First-principles data

When the dissociation of adsorbed HCOOH into adsorbed HCOO and H on CO-precovered Ru(10-15) (8.9 CO per nm²) (slab cell with a surface area of 1.35 nm²) is calculated with harmonic transition-state theory on r2SCAN+rVV10//rev-vdW-DF2 (remark: the same calculation in rev-vdW-DF2 missed its lab check on clean surfaces' barriers; the search may have missed a lower arrangement of the layer), the common logarithm of the rate constant of the back reaction in s⁻¹ per site, at 300 °C and unit coverages is 4.1.
We ran harmonic transition-state theory on RPBE//rev-vdW-DF2 on SiH<sub>2</sub>Cl<sub>2</sub>* → SiHCl<sub>2</sub>* + H* on Si-terminated C54-TiSi<sub>2</sub>(111) with preadsorbed C<sub>6</sub>H<sub>6</sub> at 1.7 nm⁻² (slab cell with a surface area of 1.82 nm²) and found that its common logarithm of the rate constant of the back reaction in s⁻¹ per site, at 300 °C and unit coverages is 7.9 and its log10 γ (reaction probability per gas-phase collision with the surface, no blocking by the layer, 300 °C) is -6.0.